Computed values

Q: What does DD-PBE0 on HSE06 geometries give for Y on Si's site in β-Si3N4 (P63/m) (charge -2, spin 1/2, about Cs symmetry, nucleus: Y with 5 N at 2.11 to 2.75 Å, part of the defect and with the most spin) (remark: this charge is never the stable one)?
A: The Voronoi atomic spin population ρ is 0.237 electrons.

Task: estimate the r2SCAN meta-GGA result for nitrogen incorporated in place of oxygen in an amorphous oxide of In, Ga and Zn in the atomic ratio 5:1:6 (charge -1, as a nitride ion, with N bonded to Ga at 1.87 Å, Zn at 1.99 Å, In at 2.08 Å, In at 2.19 Å) (remark: a learned potential made the glass).
Answer: highest harmonic frequency from a partial Hessian of the defect atoms only 667 1/cm and Bader charge q_Bader of that N -1.58 e

Q: What does ωB97M-V//PBE0-D3(BJ) give for the gas-phase reaction W(CO)5(thf) → W(CO)4(thf) + CO (thf: tetrahydrofuran) (remark: this method missed its lab check)?
A: The BDE_298 is 149.0 kJ/mol, the reaction Gibbs free energy at 298 K and 1 bar is 105 kJ/mol, the reaction Gibbs free energy at 500 K and 1 bar is 73 kJ/mol and the reaction Gibbs free energy at 700 K and 1 bar is 41 kJ/mol.

Q: What does HSE06-D3(BJ)//r²SCAN+rVV10 give for the etch step *GaF2 + HCl(g) → *GaF2-Cl + H (on 1 F) (HCl splitting its H-Cl bond) on fluorinated β-Ga2O3(010), with 2.9 terminal F and 8.7 bridging F per nm² (at a site with one Ga that starts bonded to F at 1.75, F at 1.99, O at 1.87, O at 1.87 and O at 2.05 Å, 1.37 nm² cell) (remark: the path only exchanges a proton, and ends with the molecule whole; the surface is metastable, as it has a lower form)?
A: The calculated E_g of the thin slab at the TS, surface states included is 4.36 eV and the calculated band gap of the thin slab with adsorbed products, including surface states is 3.95 eV.